Computed values

Formula & Symmetry & Method & Bulk modulus [GPa] \\
\hline
TiMoMn4 & F-43m & r2SCAN & 102 \\
trigonal BiGaAsO6 & P-31c & r2SCAN & 167 \\
tetragonal La2CuAu3Al4 & P-4m2 & r2SCAN & 101 \\
tetragonal MgRh2Bi & I4/mmm & r2SCAN & 139 \\
orthorhombic YPd4Au3 & Pmma & r2SCAN & 146 \\
vacancy-ordered double perovskite K2TiCl6 & - & r2SCAN+rVV10 & 21 \\
hexagonal Sc3AgAl3Si2 & P-62m & r2SCAN & 103 \\
tetragonal RhSb2O6 & P42/mnm & r2SCAN & 203 \\
rhombohedral TlGdSe2 & R-3m & r2SCAN+rVV10 & 45 \\
SeO2 & P42/mbc & r2SCAN+rVV10 & 31 \\
hexagonal CaPt2Si & P6222 & r2SCAN & 132 \\
orthorhombic MoPd4Ag & Pmmm & r2SCAN & 185 \\